RbBS3 (space group P2_1/c), H interstitial (H(i)), in the growth regime where the defect forms most readily
functional: r²SCAN with HSE06 band edges
defect formation enthalpy with the Fermi energy at midgap: 1.16 eV

Hf(SeO3)2 (0 1 1) (space group P2_1/c), terminated by O over Se and O, from the bulk band edges
functional: HSE06
electron affinity χ: 3.25 eV